DFT results

DD-r2SCANH gives CsRb<sub>2</sub>Cl<sub>3</sub> (No. 164) a calculated smallest direct gap of 8.371 eV.

r2SCAN meta-GGA gives ordered Cs<sub>0.5</sub>Rb<sub>1.5</sub>KAs (No. 156) (-1% [0001] uniaxial strain) a calculated smallest direct gap of 0.486 eV.

DFT (PBEsol) gives Pb<sub>3</sub>Hf<sub>2</sub>O<sub>7</sub> (No. 139) (lattice parameters set to Ba<sub>3</sub>Hf<sub>2</sub>O<sub>7</sub> values) a calculated smallest direct gap of 1.981 eV.

r2SCAN meta-GGA predicts that ordered Sc<sub>0.25</sub>Ga<sub>0.25</sub>Al<sub>0.5</sub>N (No. 156) (-1% [0001] uniaxial strain) has a calculated smallest direct gap of 3.599 eV.